Q: What does hybrid DFT (HSE06) give for Co substituting for Ru in Ru2NiB2 (P4/mbm) (1 in 16)?
A: The mean density of states in a window of roughly ±0.4 eV centred on EF is 0.426 states/eV per atom.

Q: What does DFT (r2SCAN) give for tetragonal Ti6Ga2N (No. 123)?
A: The mean density of states in a window of roughly ±0.4 eV centred on EF is 0.995 states/eV per atom.

Task: estimate the rVV10 result for a neutral vacancy on the titanium sublattice in tetragonal TiTe (No. 129) (simulation box of 32 atoms).
Answer: mean density of states in a window of roughly ±0.4 eV centred on EF 0.669 states/eV per atom

Q: What does HSE12s give for zinc on the indium site (9-fold site) in trigonal Y3PtIn5 (No. 157) (substitution level 1/15)?
A: The mean density of states in a window of roughly ±0.4 eV centred on EF is 0.266 states/eV per atom.

Task: estimate the DFT (r2SCAN) result for a neutral vacancy on the zinc sublattice (9-fold site) in hexagonal SrMg6Zn4 (No. 187) (simulation box of 33 atoms).
Answer: mean density of states in a window of roughly ±0.4 eV centred on EF 0.370 states/eV per atom

Q: What does DFT (PBEsol) give for a neutral native selenium interstitial in rhombohedral Y8Si3Te3Se (No. 166) (simulation box of 30 atoms)?
A: The mean density of states in a window of roughly ±0.4 eV centred on EF is 0.344 states/eV per atom.

Task: estimate the OFR2 result for cubic FeIrMnGa (No. 216).
Answer: mean density of states in a window of roughly ±0.4 eV centred on EF 0.741 states/eV per atom, spin polarization near EF -32.12 % and largest on-site spin moment 3.130 μB

Task: estimate the revTPSS result for CsCl-type VRu.
Answer: mean density of states in a window of roughly ±0.4 eV centred on EF 1.606 states/eV per atom

Q: What does r²SCAN+SOC give for hexagonal Ca5Ir3O12 (No. 189)?
A: The mean density of states in a window of roughly ±0.4 eV centred on EF is 0.402 states/eV per atom.

Task: estimate the v2-sregTM result for neutral antisite aluminum on the palladium sublattice in hexagonal HfPdNiAl (No. 187) (simulation box of 32 atoms).
Answer: mean density of states in a window of roughly ±0.4 eV centred on EF 0.502 states/eV per atom

Q: What does HISS give for a neutral Y vacancy (14-fold site) in Y3Cu2Al (P4/mmm) (24-atom cell)?
A: The mean density of states in a window of roughly ±0.4 eV centred on EF is 0.470 states/eV per atom.

Task: estimate the rVV10 result for Zr substituting for Am in AmSb (R-3m) (1 in 14).
Answer: mean density of states in a window of roughly ±0.4 eV centred on EF 2.033 states/eV per atom, spin polarization near EF 7.52 %, total magnetization of the cell 6.557 μB and largest on-site spin moment 6.224 μB

Task: estimate the DFT (r2SCAN) result for Ti3AgS6 (P-31c).
Answer: mean density of states in a window of roughly ±0.4 eV centred on EF 0.459 states/eV per atom

Q: What does DFT (PBEsol) give for hexagonal Ba4CaInAl5 (No. 187)?
A: The mean density of states in a window of roughly ±0.4 eV centred on EF is 0.627 states/eV per atom.

Q: What does PBEsol+SOC give for a neutral vacancy on the boron sublattice (next to 6 Ir) in hexagonal Pu2Ir3Rh3B4 (No. 191) (simulation box of 24 atoms)?
A: The mean density of states in a window of roughly ±0.4 eV centred on EF is 0.865 states/eV per atom, the total magnetization of the cell is 18.6 μB, the largest on-site spin moment is 4.732 μB and the magnitude of the largest atomic orbital magnetic moment is 3.139 μB.

Task: estimate the DFT (PBEsol) result for a neutral Cu vacancy in CaNiCuSi2 (I-4m2) (25-atom cell).
Answer: mean density of states in a window of roughly ±0.4 eV centred on EF 0.491 states/eV per atom

Task: estimate the HSE12s result for a neutral vacancy on the molybdenum sublattice (next to 5 Se and 1 Te) in monoclinic TaMo3Se7Te (No. 8) (simulation box of 24 atoms).
Answer: mean density of states in a window of roughly ±0.4 eV centred on EF 0.286 states/eV per atom

Task: estimate the DFT (r2SCAN) result for nickel on the platinum site in trigonal Ir2Pt (No. 164) (substitution level 1/9).
Answer: mean density of states in a window of roughly ±0.4 eV centred on EF 1.125 states/eV per atom

Task: estimate the DFT (PBEsol) result for Cd substituting for In (8-fold site) in Y3In4 (R-3) (1 in 16).
Answer: mean density of states in a window of roughly ±0.4 eV centred on EF 0.633 states/eV per atom

Task: estimate the DFT (PBEsol) result for lithium on the nickel site (next to 1 Co and 11 Ni) in tetragonal CoNi8 (No. 139) (substitution level 1/24).
Answer: mean density of states in a window of roughly ±0.4 eV centred on EF 1.347 states/eV per atom, spin polarization near EF -64.52 %, total magnetization of the cell 18.71 μB and largest on-site spin moment 1.805 μB

Task: estimate the r²SCAN+D3(BJ) result for TaW4MoN6 (P3m1).
Answer: mean density of states in a window of roughly ±0.4 eV centred on EF 0.637 states/eV per atom

Task: estimate the BEEF-vdW result for neutral antisite copper on the aluminum sublattice in tetragonal Au7CuAl2 (No. 139) (simulation box of 30 atoms).
Answer: mean density of states in a window of roughly ±0.4 eV centred on EF 0.312 states/eV per atom

Task: estimate the hybrid DFT (HSE06) result for sulfur on the nitrogen site (site 1 of 5) in trigonal InAl5N5As (No. 156) (substitution level 1/15).
Answer: mean density of states in a window of roughly ±0.4 eV centred on EF 0.098 states/eV per atom

Task: estimate the DFT (PBEsol) result for tetragonal Au12Ag3Al (No. 123).
Answer: mean density of states in a window of roughly ±0.4 eV centred on EF 0.300 states/eV per atom